Calculated properties

## Al$_{3}$InAs$_{2}$Sb$_{2}$ (Fmm2, No. 42)
r²SCAN+D3(BJ) results
remark: doubtful: it includes the strain energy of another functional's geometry
alloy formation enthalpy from the P$\bar{4}$m2 parent compounds In$_{2}$AsSb and Al$_{2}$AsSb: 2.206 meV atom⁻¹

## Eu$_{2}$Cl$_{3}$F (Pn$\bar{3}$m, No. 224)
PBEsol results
atomic volume: 24.2 Å3/atom

## InSb3Te6 (R3m), Cl substituting for Te (site 2 of 6), 1 in 24
r²SCAN+D3(BJ) results
ΔE$_{sub}$: -0.48 eV

## Pd$_{2}$Si (P31m, No. 157), Zn atom occupying a Pd lattice site (4-fold site), 1/18 substitution
PBEsol results
electronic density of states near the Fermi level (within about 0.4 eV): 0.160 states/eV per atom